First-principles data

DFT-PBE gives the neutral lead self-interstitial in rock-salt PbTe (Fm-3m) (32-atom cell, Te-rich) a ΔEf of 3.12 eV.
DFT-PBEsol predicts that a neutral missing scandium atom in NbScSi4 (I4/mmm) (24-atom cell, from the pure elements) has a ΔEf of 3.04 eV.